{"formula": "gaseous ZrMeF3⁻", "case": "doublet, anion of: trifluoro(methyl)zirconium", "xc": "ωB97X-D3(BJ)", "Hirshfeld atomic charge of Zr [e]": 0.45, "methyl ligand charge (Hirshfeld) [e]": -0.36, "Hirshfeld charge per F atom [e]": -0.36, "Hirshfeld spin population ρ_spin(Zr)": 0.88, "Hirshfeld spin on the Me ligand": 0.05, "integrated spin density on each F atom (Hirshfeld partitioning)": 0.02}
{"formula": "the gas-phase ion-pair formation e⁻ + BOCl2 → BCl2⁺ + O⁻ + e⁻", "xc": "r2SCAN-D4//ωB97X-D3(BJ)", "remark": "not checked against measurements", "0 K thermochemical limit for the reaction [eV]": 11.86}
{"formula": "monoclinic (P21/c) Hf0.5Zr0.5O2 with Ce on 12.5% of the cation sites", "case": "clamped to the polar phase's (001) plane at +2% biaxial strain, in its own lowest orientation, one quasi-random Hf14Zr14Ce4O64 cell", "xc": "LDA", "remark": "not checked against measurements", "pseudocubic short-axis length [Å]": 5.146, "intermediate edge length of the pseudocubic cell [Å]": 5.151, "length of the longest pseudocubic cell edge [Å]": 5.335}
{"formula": "wurtzite-type ZnO with lithium substituted on 16.7% and yttrium on 16.7% of the cation sites", "case": "stress-free, one quasi-random Zn32Li8Y8O48 cell", "xc": "PBEsol", "remark": "not checked against measurements", "k_t^2 [%]": 12.2}
{"formula": "Ga-site Ge with added H close to the a-Al2O3/a-InGa3Zn2O8 interface", "case": "2.1 Å into the amorphous InGa3Zn2O8 from interface 1", "xc": "HSE06", "remark": "one site in one model; a metastable level; the glass itself may hold the carrier; includes a wider rearrangement of the stack; this method missed its lab check", "ε(+1/0) − E_VBM, a-InGa3Zn2O8 [eV]": 2.14}
{"formula": "conversion of the ring species cyclo[CH2CH2CH2CHCH]* to cyclo[CH2CH2CHCHCH]* with release of H* onto Ir(111)", "xc": "optB88-vdW//rev-vdW-DF2", "remark": "not checked against measurements", "reaction energy relative to isolated adsorbed species, without coadsorbate interactions [eV]": -0.17}
{"formula": "Ta(HI)(NH)(ads) on nitrogen-terminated ε-TaN(10-11)", "xc": "rev-vdW-DF2", "net Bader charge of the adsorbate [e]": -0.25, "adsorbate-induced work function change, one adsorbate per 1.12 nm² [eV]": -0.56, "highest harmonic vibrational frequency of the adsorbate [1/cm]": 3331}
{"formula": "substrate-free Hf0.5Zr0.5O2 film 6 cation layers thick, cut parallel to the (110) plane of the tetragonal P42/nmc crystal", "case": "indexed on a 3.6 × 3.6 × 5.2 Å cell, Hf and Zr in alternate planes, with 2 HCl taken up on each face per 26 Å² cell", "xc": "r2SCAN+rVV10", "remark": "not checked against measurements; it may have no barrier to the lower form; sensitive to the arrangement of H; only metastable", "absolute electrostatic potential energy difference between the vacuum regions on either side of the slab [eV]": 0.01, "ionisation energy minus that of the adsorbate-free film (taken from the bulk valence band edge, mean of both sides) [eV]": 0.71}
{"formula": "(2×1) phase of H-covered Ge(001)", "case": "band of the bend of GeH bonded to two Ge (the higher in wavenumber of 2 such; one mode per cell) at the reacting site after the step H* + H* → H2(g) (with both atoms from the first of two neighbouring top atoms that aren't dimerised (GeH-H and GeH-H); each site atom also has an outer H), 2.6 nm² cell", "xc": "PBEsol", "remark": "not checked against measurements; the product may have lower forms; rough, from few k-points", "I_IR per cell (in-plane, x + y) [km/mol]": 920}
{"formula": "amorphous In-Ga-Zn oxide (In:Ga:Zn = 3:1:1)", "case": "O atom (neighbours Zn at 1.98 Å (which has 5 O), Zn at 2.05 Å (5 O), In at 2.08 Å (5 O), In at 2.46 Å (6 O)), defect-free, quenched sample 1, 1 eV broadening, energy scale calibrated to ZnO's measured peak", "xc": "r2SCAN with a full core hole", "remark": "such values missed their lab check; a learned potential made the glass", "O K-edge absorption onset at a cross section of 0.25 Mb [eV]": 531.50, "intensity-weighted mean energy of the O K-edge absorption (528–548 eV) [eV]": 538.27, "O K-edge XAS peak position (1st of 3 peaks) [eV]": 535.2, "hν at the 2nd of 3 O K-edge absorption maxima [eV]": 538.6, "photon energy at the 3rd of 3 O K-edge absorption maxima [eV]": 546.1}
{"formula": "amorphous 5:1:3 indium-gallium-zinc oxide", "case": "Ga atom (neighbours O at 1.89, 1.89, 1.99 and 2.02 Å; H at 1.71 Å; nearest metal In at 3.01 Å; 1.71 Å from the defect) at an O vacancy holding one H (charge +1; as H on metal; the missing O was bonded to 1 Ga and 2 Zn; nearest metals Ga at 1.8 Å, Zn at 2.0 Å, Zn at 2.3 Å, Zn at 2.9 Å and Zn at 3.2 Å)", "xc": "LAK on r2SCAN geometries", "remark": "such values missed their lab check; a learned potential made the glass", "nuclear quadrupole coupling constant C_Q of ⁷¹Ga [MHz]": -6.7, "quadrupolar asymmetry": 0.69}
{"formula": "amorphous InGaZnO4 cooled from the melt at 3 K/ps", "case": "O atom (bonded to 2 In and 1 Ga; 2.83 Å from the defect) at an O vacancy (charge +2; the missing O was bonded to 1 In and 2 Ga; nearest metals Ga at 2.4 Å, Zn at 2.7 Å, Ga at 2.7 Å, In at 2.8 Å and Zn at 2.8 Å)", "xc": "r2SCAN", "remark": "such values missed their lab check; a learned potential made the glass", "¹⁷O quadrupole coupling C_Q (eQV_zz/h) [MHz]": 5.50, "quadrupolar asymmetry": 0.68}
{"formula": "TiSi2", "sg": "No. 70", "case": "sulfur in an interstitial position, S takes a site of Si and pushes that atom out, under 1 bar each of H2S and H2, if no compound forms", "xc": "r2SCAN+rVV10 on rescaled r2SCAN geometries", "remark": "not checked against measurements", "log₁₀ c_eq (dissolved S atoms per host atom, T = 100 °C)": -33.1, "log₁₀ c_eq (dissolved S atoms per host atom, T = 400 °C)": -19.4, "log₁₀ c_eq (dissolved S atoms per host atom, T = 800 °C)": -13.0}
{"formula": "zinc blende Al0.83Sc0.17N doped with 2.08% Gd on the cation sites", "case": "stress-free, one quasi-random Al39Sc8GdN48 cell", "xc": "r2SCAN+rVV10", "remark": "the same calculation in HSE06 missed its lab check; 4f levels left out", "theoretical energy band gap (counting any defect levels) [eV]": 3.27}
{"formula": "zinc-blende Ge0.5Si0.5", "sg": "No. 216", "case": "phosphorus atom occupying a germanium lattice site, ordered model, charge +1", "xc": "r2SCAN", "P self-force constant (same in all directions) [eV/Å²]": 11.8}
{"formula": "interstitial H in a stack of amorphous HfO2 between TaN(001) electrodes with 4.8 more O per nm²", "case": "1.8 Å from the electrode's outer plane at interface 1, 8.0×10¹³ per cm²", "xc": "HSE06", "remark": "one site in one model", "Bader electrons gained by the electrode from the defect": -0.41, "net Bader charge of the H atom [e]": -0.47}
{"formula": "wurtzite GaN", "case": "nitrogen vacancy defect paired with an arsenic atom occupying a nitrogen lattice site, in its lowest form at each charge", "xc": "HSE06", "remark": "its two charges lie on unlike sites or axes; not checked against measurements", "CTL (+1/0) referenced to the valence band edge, cell volume changed hydrostatically by -1.5% [eV]": 2.693, "CTL (+1/0) referenced to the valence band edge, cell volume changed hydrostatically by +1.5% [eV]": 2.745, "thermodynamic transition level ε(+1/0) relative to the valence band maximum under -2% biaxial strain in the (001) plane [eV]": 2.612, "thermodynamic transition level ε(+1/0) relative to the valence band maximum under +2% biaxial strain in the (001) plane [eV]": 2.642, "thermodynamic transition level (+1/0) relative to the valence band maximum, uniaxial stress along [100] giving -1% strain, energetically preferred orientation [eV]": 2.649, "thermodynamic transition level (+1/0) relative to the valence band maximum, uniaxial stress along [100] giving +1% strain, energetically preferred orientation [eV]": 2.705}
{"formula": "the gas-phase dissociative ionization e⁻ + Ir(CO)(NH3) → Ir(CO)⁺ + NH3 + 2 e⁻", "xc": "r2SCAN-D4//ωB97X-D3(BJ)", "remark": "not checked against measurements", "0 K thermochemical limit for the reaction [eV]": 10.53}
{"formula": "gas-phase dissociative electron attachment e⁻ + Ta(O)Me3 → Ta(O)Me2⁻ + CH3", "xc": "ωB97M-V//ωB97X-D3(BJ)", "remark": "not checked against measurements", "0 K thermochemical limit for the reaction [eV]": 2.46}
{"formula": "cristobalite-like GeSe2", "sg": "I-42d", "case": "Zn on Ge's site", "xc": "r2SCAN+rVV10 with HSE06 band edges", "charge-state transition level (0/2−) referenced to the VBM [eV]": 0.96, "charge-state transition level (0/2−) under the CBM [eV]": 1.42}
{"formula": "dissociation of adsorbed CH2C(O)CHCHCHCH into adsorbed CH2C(O)CHCCHCH and H on Rh(111)", "xc": "harmonic transition-state theory on RPBE//rev-vdW-DF2", "log10 of the rate constant of the forward reaction in s⁻¹ at 200 °C": 8.3, "log10 of the rate constant of the forward reaction in s⁻¹ at 300 °C": 9.2, "log10 of the rate constant of the forward reaction in s⁻¹ at 400 °C": 9.8, "log10 of the backward rate constant in site⁻¹ s⁻¹ at 300 °C and unit coverages": 8.1}
{"formula": "a-Ga-Zn-O (cation ratio Ga:Zn = 5:1)", "case": "Ga atom (neighbours O at 1.81, 1.87, 1.90 and 1.92 Å; nearest metal Ga at 3.08 Å; 4.01 Å from the defect) at an O vacancy (charge +1; the missing O was bonded to 3 Ga; nearest metals Ga at 1.8 Å, Ga at 1.9 Å, Ga at 2.9 Å, Zn at 3.7 Å and Ga at 3.7 Å)", "xc": "HSE06 on r2SCAN geometries", "remark": "not checked against measurements; a learned potential made the glass; this method's Ga and In couplings were 30 to 70% too small in two measured radicals; the isotropic part lacks core polarization; this form is never the stable one in HSE06", "⁶⁹Ga Fermi-contact hyperfine constant [MHz]": 220, "smallest-magnitude principal component of the ⁶⁹Ga HFC tensor [MHz]": 213, "⁶⁹Ga hyperfine coupling A_yy (intermediate-magnitude principal value) [MHz]": 214, "largest-magnitude principal value of the ⁶⁹Ga hyperfine tensor [MHz]": 232}
{"formula": "amorphous 1:1:2 indium-gallium-zinc oxide", "case": "Zn atom (bonded to 4 O; 2.91 Å from the defect) at interstitial H (charge -1; as H on metal; nearest metals Zn at 1.7 Å, Ga at 1.7 Å, Zn at 2.9 Å, Zn at 3.0 Å and In at 3.3 Å)", "xc": "r2SCAN", "remark": "not checked against measurements; a learned potential made the glass; usually not the lowest form at this charge; includes a lasting rearrangement of the glass; without the cell's charged background, about 0.2 eV higher per unit of positive charge; with the core hole its sign may differ", "initial-state contribution to the Zn 1s binding energy shift from the average over Zn atoms in the defect-free film [eV]": -0.16, "initial-state Zn 1s core-level binding energy shift relative to the same atom in the defect-free structure [eV]": 0.14}
{"formula": "a Si dangling bond (backed by two Ge and one O) near the interface of HfO2/SiO2 on Si0.75Ge0.25(001) strained to Si", "case": "0.4 Å into the Si0.75Ge0.25 from interface 4, the lower (001) face of Si0.75Ge0.25 against SiO2", "xc": "HSE06", "remark": "one site in one model; one charge is only metastable; this method failed its lab check on Si and SiC", "+1/0 CTL relative to the Si0.75Ge0.25 VBM [eV]": -0.04}